DFT results

Crystal & Case & Method & Remark & Result \\
\hline
interstitial H in a non-crystalline In-Ga-Zn mixed oxide (In:Ga:Zn = 1:1:2 by moles of metal) & 162-atom sample no. 4 & DD-PBE0 + transition-state theory with r2SCAN prefactors & a learned potential made the glass; the activation energy is too high, to judge by measurements & activation energy of the defect's diffusivity (charge +1, 100 to 400 °C) 1.52 eV; log10 of the diffusivity's Arrhenius prefactor in cm²/s (charge +1, 100 to 400 °C) -1.3 \\
oxygen vacancy in amorphous In–Ga–O (In:Ga = 1:1) & 180-atom sample no. 4 & HSE06 + transition-state theory with r2SCAN prefactors & a learned potential made the glass; not checked against measurements; corrected for the glass's own relaxation & activation energy of the defect's diffusivity (charge +2, 100 to 400 °C) 1.57 eV; log10 of the diffusivity's Arrhenius prefactor in cm²/s (charge +2, 100 to 400 °C) -1.1 \\